First-principles data

1. InGaZnO₄ (amorphous, low density, 5.53 g/cm³), O atom (bonded to 1 In and 2 Zn; 3.40 Å from the defect) at an O vacancy holding one H (charge -1; as H on metal; the missing O was bonded to 2 In, 1 Ga and 1 Zn; nearest metals Zn at 1.6 Å, In at 2.0 Å, In at 2.7 Å, Ga at 3.3 Å and Zn at 3.4 Å): LAK on r2SCAN geometries (remark: such values missed their lab check; a learned potential made the glass; metals trap two of the electrons, and in HSE06 such forms are almost never as stable as charge +1; includes a lasting rearrangement of the glass) ¹⁷O QCC (C_Q) 4.43 MHz